DFT results

| Compound | Space group | Functional | Maximum site-projected spin moment [μB] | Maximum magnitude of the site-projected orbital moment [μB] |
|---|---|---|---|---|
| SrIrF6 | R-3 | LDA+SOC | 0.267 | 0.503 |